DFT results

## Zr3CN (#155)
DFT (PBEsol) results
intrinsic resistivity at 300 K: 86.5 μΩ·cm

## Ti2SiO6 (#5)
DFT (PBEsol) results
bulk modulus B: 20 GPa

## indium aluminum nitride InAl3N4 (#156), using the GaAl3N4 cell parameters
DFT (r2SCAN) results
calculated band gap: 2.09 eV

## PbCd3Se2Te2 (#38)
DFT (r2SCAN) results
remark: without LO-TO splitting
maximum zone-center phonon frequency (no LO-TO splitting): 188 cm^-1